First-principles data

DFT (PBEsol) gives ordered In<sub>0.8</sub>Al<sub>0.2</sub>P<sub>0.8</sub>Sb<sub>0.2</sub> [Imm2, #44] ((001)-plane biaxial strain: +1.5%) a strong-absorption onset (α = 10 μm⁻¹) of 1.822 eV, a reflectivity at 589 nm of 38.51 %, a refractive index at 589 nm of 4.108, a refractive index at 193 nm of 1.030 and a k (193 nm) of 2.352.